First-principles data

[HSE06 on r²SCAN+rVV10 geometries] a free-standing (001) film of 6 cation layers cut from monoclinic (P21/c) HfO2, at -3% biaxial strain, bare (remark: not checked against measurements; the k-mesh can miss a band edge): two-surface average ionization energy (IE) = 8.46 eV, average electron affinity (EA) of the top and bottom surfaces = 3.00 eV, calculated band gap (counting any surface states) = 5.5 eV
[one-shot HSE06 on r²SCAN+rVV10 orbitals and geometries] a free-standing (111) film of 5 cation layers cut from non-polar orthorhombic (Pbcn) ZrO2, indexed on a 5.0 × 5.6 × 5.2 Å cell, with 1 HF taken up on each face per 48 Å² cell (remark: not checked against measurements; the Pbcn crystal isn't quite a minimum; it may have no barrier to the lower form; sensitive to the arrangement of H; only metastable; the k-mesh can miss a band edge): two-surface average ionization energy (IE) = 8.44 eV, average electron affinity (EA) of the top and bottom surfaces = 2.43 eV, calculated band gap (counting any surface states) = 6.0 eV
[one-shot HSE06 on r²SCAN+rVV10 orbitals and geometries] slab model of the monoclinic Hf0.5Zr0.5O2 (010) surface (P21/c, free-standing, 6 cation layers), alternating Hf/Zr planes, (1×2) surface cell, no adsorbates (remark: this method missed its lab check; the k-mesh can miss a band edge): IE from the bulk valence band edge (two-face mean) = 8.90 eV
[one-shot HSE06 on r²SCAN+rVV10 orbitals and geometries] freestanding (100)-oriented rutile TiO2 (P42/mnm) film 6 cation layers thick, bare slab, in-plane cell relaxed, areas from the unrelaxed cell (remark: not checked against measurements; the k-mesh can miss a band edge): two-surface average ionization energy (IE) = 8.68 eV